DFT results

[DFT (r2SCAN)] tetragonal Sc5Pd3(110) surface (space group P4/mmm, No. 123): surface energy per unit area = 1.30 J m-2
[DFT (r2SCAN)] Ti5Si3 (space group P63/mcm), (10-10) surface: surface energy per unit area = 2.28 J m-2
[DFT (r2SCAN)] monoclinic Ga3SiCN3(011) surface (space group Pm, No. 6) (remark: may be polar): surface energy per unit area = 2.11 J m-2
[r2SCAN+rVV10] NaZn2F5 (space group Cmcm), (010) surface: surface energy per unit area = 0.59 J m-2